tetragonal Ba5 P2 Pb1 in I4/mcm was studied in r2SCAN+rVV10, where its Bader volume averaged over Ba sites equals 32.5 Å³, its Bader volume averaged over Pb sites equals 67.7 Å³ and its Bader volume averaged over P sites equals 37.9 Å³.
Within DFT-r2SCAN, rhombohedral Ca1 Cu1 Pd1 Zn1 in R3m is found to have a formation energy from the elements of -0.4 eV atom⁻¹.